{"compound": "Li2ClF", "space_group": "P4/mmm", "system": "(110) face, thickness t = 11.8 Å", "method": "r2SCAN+D3(BJ)", "surface energy [J/m2]": 0.05}
{"compound": "chalcopyrite-type ZnSiP2", "system": "(110) face, thickness t = 5.7 Å", "method": "SevenNet-0 (machine-learned potential)", "surface energy [J/m2]": 0.65}
{"compound": "TiSiO4", "space_group": "Cmmm", "system": "(100) face, thickness t = 12.6 Å", "method": "r2SCAN", "remark": "doubtful: it includes the strain energy of another functional's geometry", "surface energy [J/m2]": 0.87}
{"compound": "Na2PtH6", "space_group": "Fm-3m", "system": "(110) surface, 7.7 Å film", "method": "TPSS", "remark": "doubtful: it includes the strain energy of another functional's geometry", "surface energy [J/m2]": 0.24}
{"compound": "In4AlAs5", "space_group": "R3m", "system": "(11-20) surface, 8.5 Å film", "method": "PBEsol+D3(BJ)", "remark": "doubtful: it includes the strain energy of another functional's geometry", "surface energy [J/m2]": 0.81}
{"compound": "ordered Zr0.5Ti0.5Si2", "space_group": "F222", "system": "(110) face, thickness t = 8.6 Å", "method": "PBE", "surface energy [J/m2]": 1.98}
{"compound": "δ′-NbN", "space_group": "P6_3/mmc", "system": "(10-10) face, thickness t = 7.6 Å", "method": "MACE-MPA-0 (machine-learned potential)", "surface energy [J/m2]": 1.74}
{"compound": "Al3PAs2", "space_group": "P3m1", "system": "(11-20) surface, 10.0 Å film", "method": "PET-OMat-S (machine-learned potential)", "surface energy [J/m2]": 0.75}
{"compound": "In4NP2As", "space_group": "R3m", "system": "(11-20) face, thickness t = 10.1 Å", "method": "PBEsol", "surface energy [J/m2]": 0.45}
{"compound": "FeNi4", "space_group": "C2/m", "system": "(100) face, thickness t = 7.2 Å", "method": "optB88-vdW", "remark": "doubtful: it includes the strain energy of another functional's geometry", "surface energy [J/m2]": 2.72}
{"compound": "YF3", "space_group": "P-3m1", "system": "(10-10) face, thickness t = 13.6 Å", "method": "PBE", "surface energy [J/m2]": 0.35}
{"compound": "TiSiC2", "space_group": "R3m", "system": "(11-20) face, thickness t = 6.4 Å", "method": "PBE", "surface energy [J/m2]": 1.91}
{"compound": "wurtzite LiCl", "system": "(10-10) face, thickness t = 3.4 Å", "method": "r2SCAN", "remark": "doubtful: it includes the strain energy of another functional's geometry", "surface energy [J/m2]": 0.20}
{"compound": "Mn3Sn", "space_group": "P6_3/mmc", "system": "(0001) face, thickness t = 6.4 Å", "method": "MACE-MPA-0 (machine-learned potential)", "surface energy [J/m2]": 1.22}
{"compound": "Pb2SSe", "space_group": "P4mm", "system": "(110) surface, 18.4 Å film", "method": "PET-OMAD-S (machine-learned potential)", "surface energy [J/m2]": 0.21}
{"compound": "ordered Al0.5Ga0.5As", "space_group": "P-4m2", "system": "(100) face, thickness t = 10.2 Å", "method": "PET-OMAD-S (machine-learned potential)", "surface energy [J/m2]": 0.71}